Calculations on amorphous Si-B-P-O (cation ratio Si:B:P = 50:30:20) with r²SCAN with HSE06's shift (remark: a learned potential made the glass) yield a calculated Tauc gap of 7.65 eV and a refractive index at 633 nm of 1.497.
With r²SCAN with HSE06's shift, we obtain for amorphous Zn-Ge-W-Ga-O (cation ratio Zn:Ge:W:Ga = 38:30:20:12) (remark: a learned potential made the glass) a calculated Tauc gap of 4.15 eV and a refractive index at 633 nm of 1.884.
Calculations on amorphous Al22.6Si19.3O29.7N28.5 with r²SCAN with HSE06's shift (remark: a learned potential made the glass) yield a calculated Tauc gap of 4.85 eV and a refractive index at 633 nm of 1.822.
Calculations on amorphous Zn-Ge-W-O (cation ratio Zn:Ge:W = 65:25:10) with r²SCAN with HSE06's shift (remark: a learned potential made the glass) yield a calculated Tauc gap of 3.54 eV and a refractive index at 633 nm of 1.905.
Calculations on amorphous Si35O55.3N9.8 with r²SCAN with HSE06's shift (remark: a learned potential made the glass) yield a calculated Tauc gap of 6.74 eV and a refractive index at 633 nm of 1.565.
With r²SCAN with HSE06's shift, we obtain for amorphous Se-Ge-In (27 at.% Ge and 20 at.% In, balance Se) (remark: a learned potential made the glass; this method failed a lab check: Tauc gap, between like materials) a calculated Tauc gap of 0.892 eV.
With r²SCAN with HSE06's shift, we obtain for amorphous Ti-Bi-O (cation ratio Ti:Bi = 88:12) (remark: a learned potential made the glass) a calculated Tauc gap of 3.86 eV and a refractive index at 633 nm of 2.440.
Calculations on amorphous Si61Al39 oxide with r²SCAN with HSE06's shift (remark: a learned potential made the glass) yield a calculated Tauc gap of 6.43 eV and a refractive index at 633 nm of 1.515.
With r²SCAN with HSE06's shift, we obtain for amorphous Se-Ge (15 at.% Ge, balance Se) (remark: a learned potential made the glass; this method failed a lab check: Tauc gap, between like materials) a calculated Tauc gap of 1.54 eV.
Calculations on amorphous La-Nb-Ba-O (cation ratio La:Nb:Ba = 50:37:13) with r²SCAN with HSE06's shift (remark: a learned potential made the glass) yield a calculated Tauc gap of 4.72 eV and a refractive index at 633 nm of 2.054.
Calculations on amorphous S-Te-Ge-Sb (29 at.% Te, 20 at.% Ge and 5 at.% Sb, balance S) with r²SCAN with HSE06's shift (remark: a learned potential made the glass; this method failed a lab check: Tauc gap, between like materials) yield a calculated Tauc gap of 1.10 eV.
Calculations on amorphous Se-Sb-As (41 at.% Sb and 5 at.% As, balance Se) with r²SCAN with HSE06's shift (remark: a learned potential made the glass; this method failed a lab check: Tauc gap, between like materials) yield a calculated Tauc gap of 1.17 eV.
Calculations on amorphous Ge-Se-As-Sb (30 at.% Se, 20 at.% As and 6 at.% Sb, balance Ge) with r²SCAN with HSE06's shift (remark: a learned potential made the glass; this method failed a lab check: Tauc gap, between like materials) yield a calculated Tauc gap of 0.570 eV.
Calculations on amorphous Si-B-P-O (cation ratio Si:B:P = 53:32:15) with r²SCAN with HSE06's shift (remark: a learned potential made the glass) yield a calculated Tauc gap of 7.83 eV and a refractive index at 633 nm of 1.480.
With r²SCAN with HSE06's shift, we obtain for amorphous Ti-Bi-W-Zr-O (cation ratio Ti:Bi:W:Zr = 63:25:7:5) (remark: a learned potential made the glass) a calculated Tauc gap of 3.83 eV and a refractive index at 633 nm of 2.367.
Calculations on amorphous Si50Y28Al22 oxide with r²SCAN with HSE06's shift (remark: a learned potential made the glass) yield a calculated Tauc gap of 6.40 eV and a refractive index at 633 nm of 1.686.